DFT results

With mBEEF, we obtain for W3Ti in Fm-3m (on the lattice of W3Mo) a mean Fermi velocity of 6.007 10⁵ m/s.
Calculations on Ba2CoGa in R3m with HSE06 (remark: doubtful) yield a mean Fermi velocity of 2.569 10⁵ m/s.
Calculations on L12 Ni3Ge (-4.5% (111) biaxial strain) with rSCAN yield a mean Fermi velocity of 1.758 10⁵ m/s.
With MS2, we obtain for MoGe in Pm-3m (remark: doubtful) a mean Fermi velocity of 4.081 10⁵ m/s.
With PBEsol, we obtain for MgZr3 in Pm-3m (remark: doubtful) a mean Fermi velocity of 2.278 10⁵ m/s.
Calculations on SrCaZnGa in F-43m (at the lattice parameters of SrCaMgGa) with LDA (remark: doubtful) yield a mean Fermi velocity of 5.671 10⁵ m/s.
With r²SCAN, we obtain for ZrS in P4/nmm (-1.6% (110) biaxial strain) (remark: doubtful) a mean Fermi velocity of 4.933 10⁵ m/s.
With r²SCAN, we obtain for VWTaRu in F-43m (remark: doubtful) a mean Fermi velocity of 3.036 10⁵ m/s.
With vdW-DF3-opt2, we obtain for SrPd in R-3m (remark: doubtful) a mean Fermi velocity of 2.531 10⁵ m/s.
Calculations on cubic WC (at the lattice parameters of TiC) with PBEsol (remark: doubtful) yield a mean Fermi velocity of 7.739 10⁵ m/s.
Calculations on Hf3Sn in Pm-3m with HISS yield a mean Fermi velocity of 3.950 10⁵ m/s.
Calculations on L12 Pd3Ag with rev-vdW-DF2 (remark: doubtful) yield a mean Fermi velocity of 3.076 10⁵ m/s.
With HISS, we obtain for Y2NiZn in P4/mmm (remark: doubtful) a mean Fermi velocity of 6.205 10⁵ m/s.
With r²SCAN, we obtain for FePdPt2 in P4/mmm (+0.75% strain applied along the [110] axis) (remark: doubtful) a mean Fermi velocity of 3.930 10⁵ m/s and a spin polarisation near the Fermi level of -43.56 %.
Calculations on Nb2MoZn in P4/mmm (-1.5% strain applied along the [110] axis) with r²SCAN (remark: doubtful) yield a mean Fermi velocity of 4.239 10⁵ m/s.
With r²SCAN, we obtain for La2IrRh in Fm-3m (remark: doubtful) a mean Fermi velocity of 3.730 10⁵ m/s.
Calculations on LuCoC2 in Amm2 (under +0.75% shear between [001] and [010]) with r²SCAN+SOC (remark: doubtful) yield a mean Fermi velocity of 2.516 10⁵ m/s.
With PBEsol, we obtain for K2SrIn in P4/mmm (remark: doubtful) a mean Fermi velocity of 2.908 10⁵ m/s.
With r²SCAN-L, we obtain for CaCd2In in Fm-3m (at the lattice parameters of CaAg2In) (remark: doubtful) a mean Fermi velocity of 10.45 10⁵ m/s.
Calculations on IrGe2 in Fm-3m with LDA (remark: doubtful) yield a mean Fermi velocity of 7.457 10⁵ m/s.
Calculations on Mo2RhIr in Pmmm with r²SCAN yield a mean Fermi velocity of 6.521 10⁵ m/s, a Drude plasma energy (mean over directions) of 7.178 eV and a resistivity times mean free path, ρλ (mean over directions) of 7.717 10⁻¹⁶ Ω m².
With HSEsol, we obtain for NbGa in Cmcm (-1.5% biaxial strain in the (010) plane, other dimensions held) a mean Fermi velocity of 5.099 10⁵ m/s, an energy relative to the unstrained cell of 10.11 meV/atom and a mean in-plane stress, positive in tension of -7.016 GPa.
With HSE06, we obtain for VAgSi2 in P4/mmm (remark: doubtful) a mean Fermi velocity of 3.539 10⁵ m/s.
Calculations on V2MoRu in Fm-3m with HSE06 (remark: doubtful) yield a mean Fermi velocity of 3.608 10⁵ m/s.